First-principles data

According to ωB97M-V//ωB97X-D3(BJ), gaseous TeMe(OSiMe3) (name: methyl(trimethylsiloxo)tellurium) has a Te 5p contribution to the hole orbital after ionisation without geometry relaxation of 88 %, an O 2p contribution to the hole orbital after ionisation without geometry relaxation of 8 % and a √⟨r²⟩ of the orbital emptied upon vertical ionization of 1.7 Å.